WC run on orthorhombic Nb₄AgPd (Cmmm) (remark: doubtful: it includes the strain energy of another functional's geometry) finished: ΔH_mix relative to Nb₂Pd (Fmmm) and Nb₂Ag (Fmmm) = -2.946 meV atom⁻¹